Computed values

According to r2SCAN+rVV10 on rev-vdW-DF2 geometries, an ordered monolayer of the thiol C12H23F3S (R-SH → RS* + ½ H2, R = 12,12,12-trifluorododecyl) on pristine (111) facet of Al (4.84 molecules per square nanometre, with 1 in the computational cell) (remark: this kind of calculation missed its lab check; such changes were mostly too negative; a thicker slab binds a little more weakly) has a work function shift relative to the uncoated surface of 0.52 eV.

According to DD-PBE0 on HSE06 geometries, the (C_Si–S_O) defect complex in alpha-quartz SiO2 (spin-1/2 center with charge -1 and roughly C1 symmetry) (remark: a lower, rearranged state exists) has a total carbon spin population of 0.68 electrons, a total oxygen spin population of 0.29 electrons, a total sulfur spin population of 0.00 electrons and a total silicon spin population of 0.03 electrons.

According to RPBE, diffusion of the N vacancy along the Σ3 (111)[1-10] symmetric tilt grain boundary in rock-salt TiN (remark: not checked against measurements) has a migration energy barrier in the [1-10] direction of 2.81 eV, a migration energy barrier in the [11-2] direction of 2.81 eV, a lowest activation energy for migration along the boundary minus that in the bulk of -0.52 eV and a migration barrier in the easiest direction minus the bulk's, plus the segregation energy of -0.58 eV.

According to harmonic transition-state theory on r2SCAN+rVV10//rev-vdW-DF2, the reaction Ru(CO)4* → Ru(CO)3* + CO* on Ru/Si-terminated CsCl-type RuSi(110) precovered with 4.1 I per nm² (0.97 nm² of surface per periodic cell) (remark: the same calculation in rev-vdW-DF2 missed its lab check on clean surfaces' barriers; the saddle has no imaginary mode on a rigid slab; the saddle is mainly another motion than the bond's breaking; may be too fast, as any rise to the separated fragments isn't counted) has a log₁₀ of the forward rate constant kf (s⁻¹) at 200 °C of 8.1, a log₁₀ of the forward rate constant kf (s⁻¹) at 300 °C of 8.8, a log₁₀ of the forward rate constant kf (s⁻¹) at 400 °C of 9.3 and a log10 γ (reaction probability per gas-phase collision with the surface, no blocking by the layer, 300 °C) of 0.0.